Calculated properties

hexagonal Al3NiY3Ge2 (space group P-62m, no. 189) | DFT-r2SCAN | absorptive part ε2 of the interband dielectric function averaged from 800 to 2500 nm: 16
tetragonal CuRu4Zr5 (space group P4/mmm, no. 123) | DFT-r2SCAN | absorptive part ε2 of the interband dielectric function averaged from 800 to 2500 nm: 34
monoclinic InAg5 (space group C2/m, no. 12) | DFT-r2SCAN | absorptive part ε2 of the interband dielectric function averaged from 800 to 2500 nm: 26
hexagonal AlZnZr4N2 (space group P-6m2, no. 187) | DFT-r2SCAN | absorptive part ε2 of the interband dielectric function averaged from 800 to 2500 nm: 36
Ca2Rh3Al9 (space group Cmcm) | DFT-r2SCAN | absorptive part ε2 of the interband dielectric function averaged from 800 to 2500 nm: 31
LaPdAl3 (space group I-4m2) | DFT-r2SCAN | absorptive part ε2 of the interband dielectric function averaged from 800 to 2500 nm: 28
ZrTa2Si (space group Cmcm) | DFT-r2SCAN | absorptive part ε2 of the interband dielectric function averaged from 800 to 2500 nm: 38
orthorhombic ZnAu2Ag2 (space group Cmc2_1, no. 36) | DFT-r2SCAN | absorptive part ε2 of the interband dielectric function averaged from 800 to 2500 nm: 49
PdSnAs2 (space group C2/m) | DFT-r2SCAN | absorptive part ε2 of the interband dielectric function averaged from 800 to 2500 nm: 28
tetragonal AuCu5Pd4 (space group P4/mmm, no. 123) | DFT-r2SCAN | absorptive part ε2 of the interband dielectric function averaged from 800 to 2500 nm: 31
orthorhombic NiNbP (space group Pnma, no. 62) | DFT-r2SCAN | absorptive part ε2 of the interband dielectric function averaged from 800 to 2500 nm: 41
tetragonal Zn2Ru2YC (space group P4/mmm, no. 123) | DFT-r2SCAN | absorptive part ε2 of the interband dielectric function averaged from 800 to 2500 nm: 27